First-principles data

At the r2SCAN, for the best-conducting or the mean polarisation level, Ca3Ni2 [I4/mmm] (wavelength: 633, thickness: 10) shows an energy of the lowest plasmon for the best-conducting or the mean polarisation of 9.38 eV. At the r2SCAN, for the best-conducting or the mean polarisation level, BaZnSn$_3$ [I4mm] shows an energy of the lowest plasmon for the best-conducting or the mean polarisation of 11.36 eV. According to PBE, for the best-conducting or the mean polarisation, Ta$_3$W$_5$ReRu [P4mm] (wavelength: 633, thickness: 10) has an energy of the lowest plasmon for the best-conducting or the mean polarisation of 15.03 eV. According to r2SCAN+rVV10, for the best-conducting or the mean polarisation, Na$_5$Sb$_4$ [I4/mmm] has an energy of the lowest plasmon for the best-conducting or the mean polarisation of 12.36 eV.